Computed values

When the gas-phase abstraction pathway from GeCl$_2$ + H to GeCl + HCl is calculated with ωB97X-D3(BJ), the bond length r(Ge–Cl) (reactant 1, reacting bond) is 2.17 angstrom, the Ge–Cl Mayer bond order in the first reactant (reacting bond) is 1.10 and the Hirshfeld charge of Ge in the first reactant is 0.37 e.